Computed values

lithium lanthanum rhenium oxide (LiLa2ReO6) (P2_1/c, No. 14) | DFT-r2SCAN | cell volume per atom: 12.5 Å^3/atom
C14H8N2O2 (P21/c) | r2SCAN+rVV10 | effective mass of electrons: 5.00 mₑ